First-principles data

A surface Zr atom (bonded to 6 O, and to F of the adsorbate; 1.4 Å below the adsorbate-free surface's top heavy atom) beside intact adsorbed hexafluoroacetylacetone (enol) on clean ($\bar{1}$11)-oriented monoclinic ZrO$_{2}$ surface (coverage 0.75 per nm²) was studied in PBEsol ΔSCF on r2SCAN+rVV10 geometries (remark: its lab check passed, but had no case like this; its calibration, in a metal, may not carry over; at best metastable, as a reacted form is lower; less sure for a transition metal in a compound), where its Zr 3d5/2 binding energy (referenced to the vacuum level of the adsorbate-free surface, calibrated to one measured line) equals 186.58 eV.